DFT results

r²SCAN run on CoSi in P213, sulfur in an interstitial position, stablest site, S surrounded by 3 Co and 2 Si atoms, host Si shifted off lattice sites, S extracted from H2S with H2 evolved (remark: not checked against measurements; the small cell strains the interstitial, raising its energy) finished: solution energy without ZPE correction = 7.24 eV, ZPE-corrected solution energy = 7.19 eV
PBEsol on rescaled r2SCAN geometries run on Ni2Si in Pnma, chlorine in an interstitial position, Cl absorbed from Cl2 gas into its preferred site, coordinated to 4 Ni and 2 Si (remark: not checked against measurements; the small cell strains the interstitial, raising its energy) finished: solution energy without ZPE correction = 5.69 eV, dissolution energy with r2SCAN zero-point correction = 5.72 eV